{"formula": "TaP2", "sg": "C2/m, no. 12", "xc": "DFT (PBEsol)", "mean distance from the Ta site to its 8 nearest neighbours [Å]": 2.579}
{"formula": "ordered Hf0.25Zr0.25Ti0.5O2", "sg": "C222, no. 21", "case": "+2% (100) biaxial strain", "xc": "CHGNet 0.3.0 (machine-learned potential)", "energy relative to the unstrained cell [meV/atom]": 4.734, "mean in-plane stress, positive in tension [GPa]": 2.988}